gas-phase ion-pair formation e⁻ + SiF(NMe2) → Si(NMe2)⁺ + F⁻ + e⁻ by r2SCAN-D4//ωB97X-D3(BJ) (remark: not checked against measurements) -> thermochemical threshold energy at 0 K 9.51 eV
ZnO (P63mc) with Ti on 2.78% of the Zn sites (1.2×10²¹ cm⁻³), periodic array of neutral dopants, at the undoped r2SCAN lattice, no spin-orbit coupling by HSE06 on r2SCAN geometries (remark: this method missed its lab check) -> rise of the absorption edge (undoped host with as many electrons in rigid bands) 1.887 eV, optical effective mass (undoped host with as many electrons in rigid bands) 0.533 m_e, unscreened plasma energy (undoped host with as many electrons in rigid bands) 2.47 eV